Pd3Te2 (Cmcm) | r2SCAN+rVV10 | E_f -0.34 eV per atom
Zr4Ni5Sn4 (P-43m) | r2SCAN | shear modulus 71 GPa | Young's modulus (Y) 182 GPa
AgNb2Se4 (silver niobium selenide) (Cmcm, #63) | r2SCAN | shear modulus 20 GPa | Young's modulus (Y) 54 GPa
NaAlGeTe4 (I-4, #82) | r2SCAN+rVV10 | E_f -0.45 eV per atom
HgZn2Te3 (Cc), start: HSE06 | G0W0@HSE06 | minimum direct G0W0 band gap (HSE06 starting point) 1.78 eV | difference between the lowest direct and fundamental band gaps (E_dir − E_g) from G₀W₀ on top of HSE06 0.00 eV
CoPd2 intermetallic (P-3m1, #164) | r2SCAN | highest magnetic moment on any atom 2.26 Bohr magnetons | net magnetization 0.76 T | abs(P(E_F)) 74 % | FM stabilisation energy against the most favourable competing order 18 meV per magnetic atom
ZrTi2N3 (C2/m) | r2SCAN | bulk modulus B_0 274 GPa
Co4GeP3 (P2_1/m, #11) | HSE06 | calculated energy band gap 0.00 eV
ThZrBi intermetallic (I4/mmm, #139) | PBEsol | mass density 10.79 g/cm3 | E_compound − E_competing phases 10 meV/atom | total density of states (TDOS) at E_F 0.86 per eV per atom
Mg3Ga2P4 (magnesium gallium phosphide) (P-42m, #111) | r2SCAN | net magnetization 0.00 μ_B/atom
Sr2ZnHfO5 (Ima2) | r2SCAN | E_f -3.02 eV per atom
AcWN3 (actinium tungsten nitride) (P4mm, #99) | HSE06 | V/N 13.4 Å³ per atom
TiRh3Al2 intermetallic (C2/m, #12), (100) facet, sites: 2 | the study of adsorption in the RPA (on RPBE's orbitals and structures) | RPA energy of CO bound to a single surface atom minus that at its lowest-energy other site -0.13 eV
NbRh3Pd2 intermetallic (P-3m1, #164) | r2SCAN | shear modulus 103 GPa | Young's modulus (Y) 269 GPa
Al2W3N6 (Cmcm) | r2SCAN | calculated energy band gap 0.91 eV
Ti2Os3Si (titanium osmium silicide) (I4/mmm, #139) | r2SCAN | bulk modulus B_0 285 GPa
Ti8N8Te (Cmmm, #65), nonmagnetic calculation | r2SCAN | E_f -1.73 eV per atom
Ca7Mg16BeF48 (calcium magnesium beryllium fluoride) (Cm, #8) | r2SCAN0 | net magnetization 0.00 μ_B/atom
KGdSiO4 (Pnma, #62) | r2SCAN | bulk modulus B_0 103 GPa
Al2(TeO3)3 (P6_3/m, #176) | r2SCAN+rVV10 | bulk modulus B_0 46 GPa
UO2(SeO3) (P2_1/m, #11), (101) facet | r2SCAN+D4 (remark: perhaps lowered by a distortion) | E_surf 0.50 J m-2
Ra2ZrTaO6 (radium zirconium tantalum oxide) (R-3m, #166) | r2SCAN | bulk modulus B_0 173 GPa
Ti6Ni17Ge4Si3 (I4mm), neutral Ni vacancy, Ni-rich | r2SCAN | E_f 0.13 eV
BaZnO2 (P3121) | HSE06 | calculated min. direct gap 3.95 eV | calculated E_g (with SOC) 3.93 eV
NiAl4GeO9 (P-1, #2) | r2SCAN+U | calculated energy band gap 4.10 eV
ordered Hf0.75Zr0.25N (Pm-3m, #221) | r2SCAN | mass density 12.11 g/cm3 | E_compound − E_competing phases 51 meV/atom | E_coh 7.38 eV per atom | total density of states (TDOS) at E_F 0.31 per eV per atom
Cu3Au-type Pt3Zn, neutral vacant Pt site | r2SCAN with the RPA's correction | RPA-corrected E_f(V_Pt) 1.74 eV
TiMo2O7F2 (C2/c, #15) | HSE06+D3 | calculated energy band gap 3.05 eV
ordered In0.25Ga0.75Te (10-17) (P3m1, #156) | r2SCAN+rVV10 (remark: may be polar) | E_surf 0.56 J m-2
Mg5Sb4O15 (1-12) (P1, #1) | r2SCAN (remark: may be polar) | E_surf 1.58 J m-2
Rh3RuO6 (R3), (01-15) surface | r2SCAN (remark: may be polar) | E_surf 1.66 J m-2
Be5Ge2Si3N10 (C222, #21) | r2SCAN | mass density 3.99 g/cm3 | E_compound − E_competing phases 10 meV/atom | E_coh 5.57 eV per atom